Q: What does r2SCAN+rVV10 give for monoclinic CeBr₂Cl₂ in P2/c, #13?
A: The electron occupation of the 5d subshell per cerium atom is 2.0, the electron occupation of the 4f subshell per cerium atom is 1.0, the occupied Ce 4f band center relative to the valence band maximum is -0.91 eV, the electron occupation of the 4p subshell per bromine atom is 5.2, the occupied Br 4p band center relative to the valence band maximum is -0.78 eV and the electron occupation of the 3p subshell per chlorine atom is 5.3.

Task: estimate the DFT (r2SCAN) result for tetragonal Bi₂Ni₄Zr₂HfSb₂ in I4̄2m, #121.
Answer: electron occupation of the 5d subshell per hafnium atom 3.1, occupied Hf 5d band center relative to the valence band maximum -2.29 eV, electron occupation of the 4d subshell per zirconium atom 3.2, occupied Zr 4d band center relative to the valence band maximum -2.24 eV, electron occupation of the 3d subshell per nickel atom 8.9 and occupied Ni 3d band center relative to the valence band maximum -1.87 eV